DFT results

Formula	Space group	Case	Theory	Remark	Result
WMnFe4	F-43m	-	r²SCAN	-	near-Fermi-level density of states (DOS, window half-width ≈ 0.4 eV) 0.580 states/eV per atom; spin polarisation in the vicinity of the Fermi level -1.14 %; maximum site-projected spin moment 3.571 μB
FeCo₄Ni₈	C2/m, No. 12	-	PBEsol+DMFT	-	highest long-lived on-site d-electron moment in the paramagnetic (PM) phase 2.220 μB; largest equal-time local magnetic moment of any d shell 2.571 μB
Mg₅Y(101̄0)	R32, No. 155	8.0 Å thick	mTASK	-	near-Fermi-level density of states (DOS, window half-width ≈ 0.2 eV) 0.522 states/eV per atom
Zr₅Ru(110)	P4/mmm, No. 123	9.2 Å thick	HSE06	-	vacuum work function 3.9 eV
La₃Ni₂N₃P₂	I4/mmm, No. 139	-	PBEsol	-	near-Fermi-level density of states (DOS, window half-width ≈ 0.4 eV) 0.314 states/eV per atom
Mg₃TlInGa₃	C2, No. 5	-	r²SCAN	doubtful: it includes the strain energy of another functional's geometry	ΔE_mix vs. Immm Mg₃In₂Ga₃ and Immm Mg₃Tl₂Ga₃ 4.712 meV atom⁻¹
Au₈Ga₃Sn₂	C2/m, No. 12	silicon replacing gallium (8-fold site), 1 in every 6 substituted	PBEsol	-	near-Fermi-level density of states (DOS, window half-width ≈ 0.4 eV) 0.311 states/eV per atom
Li₃Al₂GaO₆	C2/m, No. 12	-	LDA	doubtful: it includes the strain energy of another functional's geometry	ΔE_mix vs. R3̄m LiAlO₂ and R3̄m LiGaO₂ 8.111 meV atom⁻¹